Computed values

Crystal & Symmetry & Functional & Average current spin polarisation with electron–phonon scattering alone [%] & Largest phonon-limited transport spin polarisation along any direction [%] & Magnitude of the mean spin polarization P of the phonon-limited conductivity [%] & ρph(300 K) along the most conductive axis [μΩ cm] \\
\hline
ZrFe4Al8 & I4/mmm & PBEsol & 49 & 53 & 49 & 17.33 \\
Fe4Pt & I4/m & PBEsol & 86 & 87 & 86 & 3.77 \\
bcc iron & Im-3m & PBEsol & 21 & 21 & 21 & 5.92 \\
FeCo4Ni4 & I4/mmm & PBEsol & 94 & 95 & 94 & 2.23 \\
Fe3Ge & Fm-3m & PBEsol & 60 & 60 & 60 & 11.14 \\
L12 Fe3Ga & - & PBEsol & 40 & 40 & 40 & 21.61 \\
Hf3FeCo8 & R3m & PBEsol & 56 & 71 & 56 & 66.49 \\
triiron boride & Cmcm & PBEsol & 44 & 53 & 44 & 42.02 \\
Fe4Co & I4/mmm & PBEsol & 50 & 57 & 50 & 6.84 \\
Fe13Co2 & C2/m & PBEsol & 42 & 46 & 42 & 8.10 \\
Co3Ga & P6_3/mmc & PBEsol & 74 & 84 & 74 & 7.56 \\
Co21In2B6 & Fm-3m & PBEsol & 81 & 81 & 81 & 64.00 \\
FePd2Pt5 & I4/mmm & PBEsol & 28 & 38 & 28 & 10.08 \\
Mn3Ni7Ge2 & I4/mmm & PBEsol & 88 & 89 & 88 & 16.48 \\
Fe7Co2 & P-3m1 & PBEsol & 61 & 67 & 61 & 4.28 \\
FeCo3Ge & Cmcm & PBEsol & 95 & 99 & 95 & 8.63 \\